Calculated properties

When Sb(Ga) in zinc-blende gallium monophosphide in F-43m, no. 216 (charge +2, defect conc. 1E20 cm-3, w/o free-carrier scattering) is calculated with HSE06 (partly with r2SCAN force constants) + T-matrix and Boltzmann transport (remark: the same calculation in r2SCAN missed its lab check on dopants that give free carriers; the defect's scattering is probably a little low), the reduction in lattice thermal conductivity at room temperature is 44 % and the additional thermal resistivity at room temperature is 7.0 m K/kW. We ran HSE06 on r2SCAN geometries on a Zn atom (bonded to 5 O at 1.97 to 2.29 Å) in amorphous In-Ga-Zn oxide (In:Ga:Zn = 1:1:2) (defect-free, quenched sample 6) (remark: such values missed their lab check; a learned potential made the glass) and found that its ⁶⁷Zn quadrupole coupling C_Q (eQV_zz/h) is 31.1 MHz. When the band of the O-H stretch of hydrogen-bonded OH bonded to Si (the lower in wavenumber of 2 such; one mode per cell) at the reacting site after the step O-H* + SiMe2(NMe2)2 → O-SiMe(NMe2)2* + CH4 on low-cristobalite SiO2(101) (single-silanol coverage: 4.9 nm⁻²) (slab model with a cell area of 1.6 nm²) is calculated with PBEsol (remark: not checked against measurements; the product may have lower forms; rough, from few k-points), the per-cell infrared absorption intensity summed over x and y in the surface plane is 1400 km/mol. When the gas-phase reaction Si(OMe)3(hfac) → Si(OMe)3 + hfac (hfac: hexafluoroacetylacetonato) is calculated with ωB97M-V//PBE0-D3(BJ) (remark: not checked against measurements), the bond dissociation enthalpy at 298 K is 472.3 kJ mol⁻¹, the reaction Gibbs energy, ΔrG, at T = 298 K and p = 1 bar is 408 kJ mol⁻¹, the reaction Gibbs energy, ΔrG, at T = 500 K and p = 1 bar is 362 kJ mol⁻¹ and the reaction Gibbs energy, ΔrG, at T = 700 K and p = 1 bar is 317 kJ mol⁻¹. We ran r²SCAN on lithium metaniobate (LiNbO3) in R3c, no. 161 (LiNbO3 structure, sheared on the (0001) plane in the [-1100] direction, all other stresses zero) and found that its G (small strain) is 59 GPa. We ran r2SCAN + SOC + Boltzmann transport with a constant relaxation time on ZrCuSiAs in P4/nmm (r2SCAN structure) (remark: the same calculation in r2SCAN missed its lab check on Hall coefficients for a constant mean free path; a component's sign depends on the scattering that is assumed; so anisotropic that a polycrystal's value can lie far from the mean) and found that its weak-field ordinary Hall coefficient at 295 K with the magnetic field along the a axis is -5.61 ×10⁻¹⁰ m³/C, its ordinary Hall coefficient R0 in the low-field limit (T = 295 K, H ∥ c, negative for electrons) is 4.14 ×10⁻¹⁰ m³/C and its low-field ordinary Hall constant at 295 K, averaged over field directions (positive if hole-like) is -2.36 ×10⁻¹⁰ m³/C. We ran r2SCAN on HSE06 geometries on the Pt(Si)-C(i) associate in diamond cubic elemental silicon in Fd-3m, no. 227 (charge -1, spin 1/2, about Cs symmetry, nucleus: Pt with 5 Si at 2.35 to 2.51 Å, part of the defect, 3.47 Å from the atom with the most spin) (remark: transition-metal guests' couplings missed their lab check; in a test radical the isotropic part was over 25% off the all-electron value) and found that its isotropic hyperfine interaction a_iso with platinum-195 is -18.2 MHz and its axial component (A∥ − A_iso)/2 of the ¹⁹⁵Pt hyperfine tensor is 10.7 MHz. When gaseous GaMe2F (name: fluorodimethylgallium) is calculated with B2GP-PLYP-D3(BJ)//ωB97X-D3(BJ) (remark: not checked against measurements), the IE_ad is 9.54 eV, the adiabatic electron affinity (EA_a) is 0.15 eV and the negative-ion vertical detachment energy is 1.11 eV.